{"compound": "Al4NAs3", "space_group": "Amm2", "system": "at 4 GPa", "method": "DFT-LDA", "volume [Å3/atom]": 18}
{"compound": "ordered Hg0.2Zn0.8Se0.4Te0.6", "space_group": "R3m", "method": "HSE06 hybrid DFT", "computed minimum vertical band gap [eV]": 0.667}
{"compound": "Sc5Co4Sn", "space_group": "P4/mmm", "method": "r2SCAN meta-GGA", "remark": "doubtful: it relaxed to a cell whose proportions differ from the given one's by over 8%", "volume [Å3/atom]": 17}
{"compound": "TiSnTaTe6", "space_group": "P3m1", "method": "r2SCAN meta-GGA", "remark": "doubtful: it includes the strain energy of another functional's geometry", "formation energy per atom [eV per atom]": -0.4}
{"compound": "ordered Ti3Mo0.5W0.5Fe2", "space_group": "I4/mmm", "method": "PET-OMat-S (machine-learned potential)", "volume [Å3/atom]": 14}
{"compound": "wurtzite ZnTe", "space_group": "P63mc", "system": "biaxial ε∥ = -2.4%, (10-10) plane", "method": "HSE06 hybrid DFT", "me* [mₑ]": 0.20, "measured": "unstrained ZnTe (cubic, F-43m): electron mass 0.122 m_e"}
{"compound": "Co2Ga2Se5", "space_group": "P-3m1", "system": "at a pressure of 4.5 GPa", "method": "r²SCAN+rVV10", "net magnetic moment μ [μ_B/atom]": 0.2}
{"compound": "YCr4Cu3O12", "space_group": "Im-3", "method": "rMS-RPBEl", "remark": "doubtful", "near-Fermi-level density of states (DOS, window half-width ≈ 0.4 eV) [states/eV per atom]": 0.377, "spin polarisation of the electronic states near the Fermi level [%]": 48.14, "maximum spin magnetic moment on a single atom [Bohr magnetons]": 2.157}
{"compound": "As2S5", "space_group": "C2/m", "method": "rev-vdW-DF2", "me* [mₑ]": 0.32}
{"compound": "MnB4", "space_group": "Pnnm", "system": "uniaxial ε_[001] = +1.5%, ε⊥ = 0", "method": "MACE-MPA-0 (machine-learned potential)", "strain energy per atom [meV/atom]": 1.680, "axial stress under uniaxial loading (tensile positive) [GPa]": 4.862}
{"compound": "Hf4Ru3Co", "space_group": "Pmmm", "system": "+1% biaxial strain in the (001) plane", "method": "GGA-PBEsol", "lattice constant a [angstrom]": 3.218, "b-axis length [angstrom]": 4.547, "c lattice constant [angstrom]": 8.900, "density [g cm⁻³]": 13.72, "average nearest-neighbor distance [angstrom]": 2.733, "shortest Co nearest-neighbour distance [angstrom]": 2.710}
{"compound": "NiGeO2", "space_group": "P1", "method": "SOGGA11-X", "remark": "doubtful", "computed minimum vertical band gap [eV]": 4.031}